Calculated properties

crystal	space group	system	experimental value	method	remark	result
Mg2C	#225	substitutional Mn impurity at the Mg site (Mn(Mg)), 1 out of 32	-	r2SCAN+rVV10	-	net μ_spin per cell 5 Bohr magnetons; maximum atom-resolved spin moment 4.035 Bohr magnetons
CoFeTi2Sb2	#115	neutral Fe-on-Sb antisite defect (Fe(Sb)), 24-site supercell, all Δμ = 0 relative to the elemental phases	-	r²SCAN	doubtful	E_form 3.06 eV
Rh4ZrHfMg2	#123	substitutional Ta impurity at the Hf site (Ta(Hf)), 1 out of 4	-	r²SCAN	-	cell length a 4.478 Å; unit-cell edge length c 6.343 Å; average bond length at the dopant site (8 nearest neighbors) 2.691 Å; relative change in mean atomic volume -0.495 %
HfGa2-type Al2Ti	-	substitutional Zn impurity at the Ti site (Zn(Ti)), 1 out of 8	-	PBEsol	-	substitution energy E_sub 1.65 eV
chalcopyrite AlCuSe2	#122	substitutional Na impurity at the Cu site (Na(Cu)), 1 out of 8	undoped AlCuSe2 (I-42d): band gap = 2.7 eV	HSE06	-	theoretical largest gap near EF 2.329 eV; theoretical occupied-unoccupied gap 2.329 eV
Pd6La2B	#164	-	-	r2SCAN+SOC	-	theoretical energy gap 0.00 eV
SnRuMg2	#194	(11-20)-oriented surface, 9.1 Å slab	-	HSE06	-	theoretical energy gap 0.00 eV
AgHfSc	#62	-	-	r2SCAN+D3(BJ)-ATM	-	average DOS within approximately ±0.4 eV of the Fermi level 0.997 states/eV per atom
ZrTiFe2	P4/mmm	neutral Zr vacancy, 32-atom cell	-	OFR2	doubtful: the average over energy may be far from the value at the Fermi level itself, and can even change the other way	average DOS within approximately ±0.4 eV of the Fermi level 0.613 states/eV per atom
SnPd2Tb	#225	(110)-oriented surface, 4.7 Å slab	-	HSE06	doubtful: it includes the strain energy of another functional's geometry	γ_surf 0.91 J m⁻²
CuGa5Te8	C2	Sb substituting for Te (site 1 of 4), 1 in 24	-	PET-MAD-S 1.6 (machine-learned potential)	-	substitution energy E_sub 0.78 eV
K2HSBr	#11	(010)-oriented surface, 14.4 Å slab	-	HSE06	-	conduction band minimum below the vacuum level 1.47 eV
In2Pd2Sc	#164	(0001)-oriented surface, 10.9 Å slab	-	PBEsol	-	work function Φ 4.05 eV
Mn3Ge2	#166	-	-	PBEsol	-	atomic volume 13.0 Å³ per atom
Al4Cu4WTa3	#8	-	-	LDA	-	average DOS within approximately ±0.4 eV of the Fermi level 0.435 states/eV per atom
BiY2Te	#166	(11-20)-oriented surface, 8.7 Å slab	-	r²SCAN	-	average DOS within approximately ±0.2 eV of the Fermi level 0.604 states/eV per atom
Ti2Cu3Si	P63/mmc	(10-10) surface, 12.6 Å film	-	PBEsol	-	net spin moment 0.40 μ_B/atom
Rh3Cr	#221	(111)-oriented surface, 8.6 Å slab	-	LDA (VWN)	doubtful: it includes the strain energy of another functional's geometry	γ_surf 2.75 J m⁻²
ZrS2Br2	-	substitutional Sb impurity at the S site (Sb(S)) (site 1 of 2) in a sheet, x_Sb = 8.33%	-	WC	doubtful	conduction band minimum below the vacuum level 5.07 eV
Cu7YO12	#204	-	-	PBEsol+DMFT	-	largest paramagnetic-state d-shell local moment at long times 0.157 Bohr magnetons; maximum equal-time d-shell moment 0.989 Bohr magnetons
HgCd2SeTe2	#36	-	-	Stillinger-Weber (force field)	-	bulk modulus 45 GPa
SnSi2Ge3	#36	-	-	LDA	doubtful: it includes the strain energy of another functional's geometry	E_f 0.09 eV per atom
Zr3Si5C8	#156	-	-	HSEsol	-	theoretical largest gap near EF 1.367 eV; theoretical occupied-unoccupied gap 1.367 eV
SnAuCu	#216	-	-	PET-MAD-S 1.6 (machine-learned potential)	-	bulk modulus 93 GPa
MnCuNaSe2	#8	neutral Mn vacancy (V(Mn)), supercell of 30 atoms	-	PBE0	-	theoretical occupied-unoccupied gap 0.000 eV; net μ_spin per cell 5 Bohr magnetons; maximum atom-resolved spin moment 4.329 Bohr magnetons
Al3NbTi2	#65	substitutional In impurity at the Al site (In(Al)) (next to 4 Al, 2 Nb and 6 Ti), 1 out of 18	-	PBEsol	-	substitution energy E_sub 0.53 eV
AmOBr	-	substitutional Y impurity at the Am site (Y(Am)) in a sheet, x_Y = 12.5%	-	PBEsol	-	distance between the outermost atomic planes 5.640 Å; average bond length at the dopant site (4 nearest neighbors) 2.222 Å; change in the in-plane area per atom -0.253 %
V6Fe7	R-3m	-	-	SevenNet-0 (machine-learned potential)	-	bulk modulus 191 GPa
HfSnSe3	#11	-	-	r2SCAN+rVV10	-	mean interlayer d-spacing 9.473 Å
MoCo2Al	P4/mmm	(110) surface, 5.7 Å film	-	r²SCAN	-	theoretical energy gap 0.00 eV
TlMg2	#189	(10-10)-oriented surface, 7.0 Å slab	-	r²SCAN	-	γ_surf 0.62 J m⁻²
InCo4O8	#216	(001)-oriented surface, 4.1 Å slab	-	PBEsol	-	net spin moment 0.08 μ_B/atom